Relaxed structures from a DFT study of the recoil ejection of I from the surface of Si(100)-(2×1), with one H on each dimer atom, then modified (H replaced by I: 5.1 per nm²)

They can include metastable forms, forms that only their symmetry keeps from distorting, and reference structures, such as a clean host or a free molecule. Many lattices were held, and may come from another functional. Learned potentials proposed many of the starting structures, and made any amorphous part.

A slab (18 H, 6 I and 56 Si atoms), relaxed in r2SCAN with the first 32 atoms held:
80
Lattice="10.8715 0 0 0 10.8715 0 0 0 25.3" pbc="T T F"
H 0.806 0.806 2.006
H 6.239 0.804 2
H 1.912 1.912 2.006
H 7.35 1.914 2
H 3.524 3.524 2.006
H 8.957 3.522 2
H 4.63 4.63 2.006
H 10.068 4.632 2
H 0.804 6.239 2
H 6.242 6.242 2.006
H 7.348 7.348 2.006
H 1.914 7.35 2
H 3.522 8.957 2
H 8.959 8.959 2.006
H 4.632 10.068 2
H 10.066 10.066 2.006
Si 0 0 2.928
Si 5.436 0 2.928
Si 2.718 2.718 2.928
Si 8.154 2.718 2.928
Si 0 5.436 2.928
Si 5.436 5.436 2.928
Si 2.718 8.154 2.928
Si 8.154 8.154 2.928
Si 4.077 1.359 4.287
Si 9.513 1.359 4.287
Si 1.359 4.077 4.287
Si 6.795 4.077 4.287
Si 4.077 6.795 4.287
Si 9.513 6.795 4.287
Si 1.359 9.513 4.287
Si 6.795 9.513 4.287
Si 8.127 0.03 5.64
Si 5.46 2.695 5.647
Si 10.847 2.741 5.646
Si 8.18 5.406 5.64
Si 2.701 5.45 5.645
Si 0.021 8.131 5.641
Si 5.414 8.177 5.64
Si 2.735 10.857 5.645
Si 1.353 1.365 6.932
Si 4.083 4.072 6.932
Si 6.8 6.789 6.906
Si 9.507 9.52 6.906
Si 6.803 1.371 7.091
Si 9.504 4.065 7.091
Si 1.353 6.781 7.071
Si 4.083 9.526 7.071
Si 10.85 0.006 8.239
Si 5.457 5.432 8.239
Si 8.153 8.154 8.212
Si 2.717 2.719 8.261
Si 2.718 8.154 8.436
Si 5.447 0.013 8.479
Si 8.154 2.718 8.524
Si 10.86 5.424 8.479
Si 4.024 1.436 9.745
Si 1.411 4.001 9.746
Si 4.156 6.747 9.671
Si 9.439 6.875 9.699
Si 6.868 9.433 9.7
Si 1.279 9.561 9.671
Si 9.58 1.273 9.779
Si 6.726 4.164 9.778
Si 2.238 0.438 10.899
Si 3.198 4.997 10.9
Si 7.629 6.018 10.941
Si 5.903 7.684 10.928
Si 10.405 8.624 10.928
Si 8.679 10.289 10.942
Si 0.542 2.168 10.968
Si 4.894 3.268 10.967
H 5.529 8.049 12.318
H 10.78 8.257 12.316
I 2.609 5.905 13.11
I 2.831 10.4 13.107
I 0.047 2.641 13.32
I 5.392 2.793 13.318
I 8.305 5.775 13.299
I 8.006 10.529 13.301
